Simulation summary

HSE06 gives substitutional Zn on the Mg site (ZnMg) in MgCu5 [F-43m] (1 out of 4) a density of states N(E) averaged over approximately EF ± 0.4 eV of 0.260 states/eV per atom.
r2SCAN+rVV10 gives LaNiO3 [Imma] a density of states N(E) averaged over approximately EF ± 0.4 eV of 0.112 states/eV per atom, a spin polarisation in the vicinity of the Fermi level of 92.02 % and a max. atomic spin moment ms of 1.008 μB.
r²SCAN gives B2 CoFe [Pm-3m] a density of states N(E) averaged over approximately EF ± 0.4 eV of 0.431 states/eV per atom, a spin polarisation in the vicinity of the Fermi level of -40.63 % and a max. atomic spin moment ms of 3.096 μB. In the lab, it shows an ordered moment of 2.9 μB (for Fe, ordered alloy, neutron diffraction and magnetometer).
r2SCAN+SOC predicts that ordered Zr0.2Ti0.8 [C2/m] has a density of states N(E) averaged over approximately EF ± 0.4 eV of 1.454 states/eV per atom.
r2SCAN+rVV10 gives the neutral Fe vacancy (VFe) (site 3 of 4) in Fe7Ni [R-3m] (32 atoms per supercell) a density of states N(E) averaged over approximately EF ± 0.4 eV of 0.583 states/eV per atom, a spin polarisation in the vicinity of the Fermi level of -55.31 %, a net spin magnetic moment per cell of 76.69 μB and a max. atomic spin moment ms of 2.999 μB.
r²SCAN predicts that substitutional Cd on the Nb site (CdNb) in δ′-NbN [P6_3/mmc] (1 out of 18) has a density of states N(E) averaged over approximately EF ± 0.4 eV of 0.262 states/eV per atom.
r²SCAN predicts that a neutral As vacancy in Sc5As3 [P63/mcm] (32-atom cell) has a density of states N(E) averaged over approximately EF ± 0.4 eV of 0.810 states/eV per atom.
LDA gives TaCuGe [Pnma] a density of states N(E) averaged over approximately EF ± 0.4 eV of 0.248 states/eV per atom.
optB88-vdW gives Zr2Pd9Ga [P4/mmm] a density of states N(E) averaged over approximately EF ± 0.4 eV of 0.334 states/eV per atom.
AM05 predicts that substitutional Sc on the Nb site (ScNb) in Nb3Au [Pm-3n] (1 out of 24) has a density of states N(E) averaged over approximately EF ± 0.4 eV of 1.128 states/eV per atom.
LDA gives substitutional Te on the Sb site (TeSb) in ordered ScAs0.5Sb0.5 [P6_3/mmc] (1 out of 8) (remark: doubtful) a density of states N(E) averaged over approximately EF ± 0.4 eV of 0.344 states/eV per atom.
r²SCAN gives substitutional Cd on the Zr site (CdZr) (6-fold site) in Zr3AlC2 MAX phase [P6_3/mmc] (1 out of 18) a density of states N(E) averaged over approximately EF ± 0.4 eV of 0.294 states/eV per atom.
r2SCAN+SOC gives substitutional Ge on the P site (GeP) in ordered InP0.5Sb0.5 [P3m1] (1 out of 9) a density of states N(E) averaged over approximately EF ± 0.4 eV of 0.127 states/eV per atom.
MS-PBEl gives the neutral La vacancy (VLa) (next to 16 Al) in La2AuAl7 [P4mm] (40 atoms per supercell) a density of states N(E) averaged over approximately EF ± 0.4 eV of 0.314 states/eV per atom.
r²SCAN predicts that substitutional Ru on the Mo site (RuMo) in rhombohedral MoB2 (1 out of 8) has a density of states N(E) averaged over approximately EF ± 0.4 eV of 0.270 states/eV per atom.
BEEF-vdW predicts that the neutral Ca vacancy (VCa) in Ca2Cu3ZnGe4 [P-4m2] (30 atoms per supercell) has a density of states N(E) averaged over approximately EF ± 0.4 eV of 0.366 states/eV per atom.
r²SCAN predicts that Ca6Ta6W2N15Cl [R3m] has a density of states N(E) averaged over approximately EF ± 0.4 eV of 0.374 states/eV per atom.
r2SCAN+rVV10 predicts that substitutional Hf on the Co site (HfCo) in Mn2CoGe [F-43m] (1 out of 8) (remark: doubtful) has a density of states N(E) averaged over approximately EF ± 0.4 eV of 0.484 states/eV per atom, a spin polarisation in the vicinity of the Fermi level of -25.47 % and a net spin magnetic moment per cell of 64.3 μB.
r²SCAN predicts that TiNbCoSi2 [C2/m] has a density of states N(E) averaged over approximately EF ± 0.4 eV of 0.576 states/eV per atom.
optB88-vdW gives the neutral Pu vacancy (VPu) in PuPt2 [Fd-3m] (24 atoms per supercell) a density of states N(E) averaged over approximately EF ± 0.4 eV of 2.153 states/eV per atom, a spin polarisation in the vicinity of the Fermi level of 73.83 %, a net spin magnetic moment per cell of 35.57 μB and a max. atomic spin moment ms of 5.126 μB.
HSEsol gives neutral antisite Zr on the Hf sublattice (ZrHf) (next to 4 S) in Hf3ZrS7Te [Pm] (24 atoms per supercell) (remark: doubtful: the average over energy may be far from the value at the Fermi level itself, and can even change the other way) a density of states N(E) averaged over approximately EF ± 0.4 eV of 0.077 states/eV per atom.
HSE06 predicts that substitutional Ir on the Al site (IrAl) in B2 FeAl (1 out of 16) has a density of states N(E) averaged over approximately EF ± 0.4 eV of 0.348 states/eV per atom, a spin polarisation in the vicinity of the Fermi level of -30.43 %, a net spin magnetic moment per cell of 38.19 μB and a max. atomic spin moment ms of 2.648 μB.
HSE06 gives neutral interstitial O (O_i) in Zr4TaNb3N8 [Amm2] (32 atoms per supercell) a density of states N(E) averaged over approximately EF ± 0.4 eV of 0.271 states/eV per atom.
LDA gives substitutional Sn on the In site (SnIn) (5-fold site) in Ba2Mg4In3Ga [C222] (1 out of 9) a density of states N(E) averaged over approximately EF ± 0.4 eV of 0.575 states/eV per atom.
r²SCAN predicts that neutral interstitial H (H_i) in Mg8LaZn4 [I4/mmm] (52 atoms per supercell) (remark: doubtful) has a density of states N(E) averaged over approximately EF ± 0.4 eV of 0.299 states/eV per atom.
PBEsol gives RuCo2Cu4Au2 [Immm] a density of states N(E) averaged over approximately EF ± 0.4 eV of 1.042 states/eV per atom, a spin polarisation in the vicinity of the Fermi level of -52.29 % and a max. atomic spin moment ms of 1.674 μB.
HSE06 predicts that Fe3Co5 [I4/mmm] has a density of states N(E) averaged over approximately EF ± 0.4 eV of 0.372 states/eV per atom, a spin polarisation in the vicinity of the Fermi level of -39.99 % and a max. atomic spin moment ms of 3.160 μB.
OFR2 gives substitutional Mo on the Sc site (MoSc) in Sc2AsS [R-3m] (1 out of 14) a density of states N(E) averaged over approximately EF ± 0.4 eV of 0.380 states/eV per atom.
TM gives a neutral Ag vacancy (site 2 of 3) in Pd3Ag2Al [C2/m] (36-atom cell) a density of states N(E) averaged over approximately EF ± 0.4 eV of 0.277 states/eV per atom.
vdW-DF2 gives Pb substituting for Bi (8-fold site) in MgLa3Bi5 [P63/mcm] (1 in 20) a density of states N(E) averaged over approximately EF ± 0.4 eV of 0.611 states/eV per atom.
r²SCAN predicts that a neutral Ga vacancy (10-fold site) in MnFe6Ga6 [Immm] (26-atom cell) has a density of states N(E) averaged over approximately EF ± 0.4 eV of 0.459 states/eV per atom, a spin polarisation in the vicinity of the Fermi level of -25.42 %, a net spin magnetic moment per cell of 32.59 μB and a max. atomic spin moment ms of 3.974 μB.
PBEsol predicts that a neutral Fe-on-Ca antisite in Ca6FeN5 [P63/mcm] (24-atom cell) has a density of states N(E) averaged over approximately EF ± 0.4 eV of 0.303 states/eV per atom, a spin polarisation in the vicinity of the Fermi level of -0.44 %, a net spin magnetic moment per cell of 7.066 μB and a max. atomic spin moment ms of 2.270 μB.